Simulation summary

At the HISS level, Ag2CuAl2 (I4/mmm) (remark: without LO-TO splitting) shows a top zone-centre optical mode of 289 cm^-1.

At the r2SCAN+rVV10 level, Cu2Sn3ZnO6 (P4mm) (on the lattice of Cd2Sn3ZnO6) shows an average nearest-neighbor distance of 2.054 Å and a mean distance d_avg of the 4 nearest atoms from the Cu site of 1.974 Å.